DFT results

formula & space group & theory & total magnetic moment per atom [μ_B/atom] \\
\hline
Hg3BeTe2Cl4 & P3m1 & r2SCAN+rVV10 & 0.00 \\
KGaGe2Se6 & P1 & r2SCAN+rVV10 & 0.00 \\
Na3VOS3 & Cmc21 & PBE & 0.00 \\
Sc3Mg2NiSi3 & Amm2 & r²SCAN & 0.00 \\
CsNiCl3 & P63/mmc & HSE06 & 0.00 \\
BaCrTeO6 & C2 & r2SCAN+U & 0.00 \\
Al(OH)F2 & C2 & r²SCAN & 0.00 \\
cubic PbTiO3 & Pm-3m & PBE & 0.00 \\